Computed values

Compound, Symmetry, Theory, Volume per atom [Å³/atom]
cubic Na8SSe3, "Pm-3m, #221", PBEsol, 25